Calculated properties

[r²SCAN on HSE06 geometries] AlN, Ge_Al-v_N, charge -1, spin 1/2, about Cs symmetry, nucleus: Al with 4 N at 1.86 to 1.90 Å, 5.27 Å from the atom with the most spin, mean of 2 alike (remark: this charge is never the stable one): Voronoi atomic spin population ρ = 0.007 electrons
[hybrid DFT (HSE06)] near-interface V_O–H complex for HfO2/SiO2 on Si(001), located 0.1 Å into the amorphous SiO2 film from interface 1, the upper (001) silicon surface (remark: one site in one model; this method missed its lab check): (+1/-1) charge transition level above the Si VBM = 0.83 eV
[TASK] interstitial O near the interface of amorphous HfO2 on amorphous Al2O3, 4.4 Å into the amorphous HfO2 from interface 2, bonded to 1 Hf + 2 O at charge +2, bonded to 3 Hf at charge -2 (remark: one site in one model; a metastable level in HSE06; the glass itself may hold the carrier; not converged with the cell's size; the same calculation in HSE06 missed its lab check): (0/-1) charge transition level above the VBM of amorphous HfO2 = 0.89 eV
[ωB97M-V/SMD//B3LYP-D4] the aqueous oxidation of the Ge-Ge bond of GeH3-GeH3 (a cluster model of germanium) by H2O2 with NH3, 3 further explicit waters, etchant at 1 mol/L, its parts already together, one-step oxidation (remark: this method missed its lab check; ωB97M-V's barriers for Ge and SiGe are far above those from measured etch rates): gas-phase electronic contribution to the activation free energy at 25 °C = 88.6 kJ mol⁻¹, continuum solvation component of the Gibbs free energy barrier at 25 °C = 3.5 kJ mol⁻¹, ΔZPE term of the free-energy barrier ΔG‡ at 25 °C = 4.1 kJ mol⁻¹, thermal enthalpy contribution to ΔG‡ at 25 °C = 0.5 kJ mol⁻¹, −TΔS‡ at 25 °C = 50.3 kJ mol⁻¹
[HSE06 on r²SCAN+rVV10 geometries] polar Pca2₁ Hf0.5Zr0.5O2 with cation-site fractions of 6.25% Sr and 12.5% Ta, stress-free, single Hf13Zr13Ta4Sr2O64 special quasirandom structure, lowest-barrier path found without constraints for polarization reversal in 32 formula units: computed band gap E_g (at the transition state) = 5.17 eV
[PBEsol on HSE06 geometries] wurtzite GaN (P63mc), Mn on Ga's site next to a vacancy of N, charge +1, spin 2, about Cs symmetry, nucleus: Mn with 3 N at 1.92 to 1.93 Å, part of the defect and with the most spin (remark: not checked against measurements; the sign means little, as η is near 1): e²Qq/h (⁵⁵Mn) = -62.7 MHz
[LAK on r²SCAN geometries] amorphous In-Zn-O with In:Zn = 5:1, Zn atom (bonded to 5 O; to 4 O without the defect; 2.47 Å from the defect) at interstitial H (charge -1; as a hydroxyl; nearest metals In at 2.4 Å, Zn at 2.5 Å, In at 2.7 Å, In at 2.9 Å and In at 2.9 Å) (remark: such values missed their lab check; a learned potential made the glass; it may ionize in a larger cell; metals trap two of the electrons, and in HSE06 such forms are almost never as stable as charge +1): zinc-67 quadrupolar coupling C_Q = -21.2 MHz
[HSE06 on r²SCAN geometries] amorphous mixed oxide of indium, gallium and zinc in the atomic proportions 2:3:1, In atom (bonded to 6 O at 2.14 to 2.23 Å), quenched structure 6, no defects (remark: such values missed their lab check, which had only other elements; a learned potential made the glass): ¹¹⁵In quadrupolar coupling constant C_Q = -163 MHz